Calculated properties

When NbTi3Hf2N6 (C2/m, No. 12) (-2% isotropic strain within the (001) plane) is calculated with PBEsol, the V/N is 10 Å^3/atom.
We ran LDA on In2GeSiO7 (Cm) (-1.6% biaxial strain in the (100) plane) and found that its calculated band gap is 2.4 eV.
When InSc2N3 (P-3m1, No. 164) is calculated with GW (G0W0@PBE), the calculated band gap is 2.0 eV.
When AuAg3I4 (P3m1, No. 156) (-1.5% isotropic strain within the (0001) plane) is calculated with GFN1-xTB (tight binding) (remark: doubtful: it relaxed to a cell whose proportions differ from the given one's by over 8%), the ⟨σ_∥⟩ (tension positive) is -0.565 GPa.